Calculated properties

| crystal | case | theory | remark | result |
|---|---|---|---|---|
| ZrCp(NMe2)3 adsorbed on α-quartz SiO2(0001) with 9.7 geminal silanols per nm² | coverage 0.70 per nm², intact | HSE06-D3//r2SCAN+rVV10 | the same calculation in r2SCAN+rVV10 missed its lab check | electronic adsorption energy ΔE_ads, exothermic negative -0.84 eV |
| SiMe3Cl adsorbed on bare α-Al2O3(0001) | coverage 0.73 per nm², intact | r2SCAN+rVV10 | not checked against measurements; at best metastable, as a reacted form is lower in r2SCAN+rVV10 | electronic adsorption energy ΔE_ads, exothermic negative -1.13 eV |
| NMe3 adsorbed on bare Si(100), with buckled dimers (p(2×2)) | coverage 0.85 per nm², intact | rev-vdW-DF2//r2SCAN+rVV10 | the same calculation in r2SCAN+rVV10 missed its lab check | electronic adsorption energy ΔE_ads, exothermic negative -1.69 eV |
| adsorbed cyclo[C(C(CH2)(CH3))CHCHC(CH3)CHCH] on the Ru(10-11) surface | - | r2SCAN+rVV10//rev-vdW-DF2 | the same calculation in rev-vdW-DF2 missed its lab check | adsorbate binding energy (negative = attractive) -4.74 eV; E_f (vs. CH4(g), H2(g)) 6.59 eV |
| AlMe2Cl adsorbed on hydroxylated monoclinic HfO2(-111), with 2.3 terminal OH and 2.3 bridging OH per nm² | coverage 0.76 per nm², intact | HSE06-D3//r2SCAN+rVV10 | not checked against measurements; counts from the monomer, though the vapour can be largely dimers | electronic adsorption energy ΔE_ads, exothermic negative -2.59 eV |
| adsorbed H2 on Mo(110) with preadsorbed F at 7.1 atoms/nm² | 1.12 nm² cell | optB88-vdW//rev-vdW-DF2 | the same calculation in rev-vdW-DF2 missed its lab check on clean surfaces; the layer rearranges into a higher form than its reference, and a lower one may exist | adsorbate binding energy (negative = attractive) -0.03 eV |
| thiophene adsorbed on β-Si3N4(0001) with 6.0 F and 6.0 NH per nm² | coverage 0.67 per nm², intact | r2SCAN+rVV10 | not checked against measurements | electronic adsorption energy ΔE_ads, exothermic negative -0.49 eV |
| AlMe2Cl adsorbed on chlorinated rutile TiO2(110), with 2.6 terminal Cl and 2.6 bridging Cl per nm² | coverage 0.87 per nm², intact | HSE06-D3//r2SCAN+rVV10 | not checked against measurements; depends on the slab's thickness; counts from the monomer, though the vapour can be largely dimers; at best metastable, as a reacted form is lower in r2SCAN+rVV10 | electronic adsorption energy ΔE_ads, exothermic negative -1.85 eV |
| CH3C(CH2)OH/RuSi(110) (CsCl-type, Ru/Si-terminated) | - | rev-vdW-DF2 | this method missed its lab check | adsorbate binding energy (negative = attractive) -0.92 eV; formation energy relative to CH4(g), H2O(g) and H2(g) 2.42 eV |
| SiCl4 on an otherwise clean Re(0001) surface | coverage 0.95 per nm², intact | rev-vdW-DF2 | the same calculation in r2SCAN+rVV10 missed its lab check; at best metastable, as a reacted form is lower in r2SCAN+rVV10 | electronic adsorption energy ΔE_ads, exothermic negative -0.63 eV |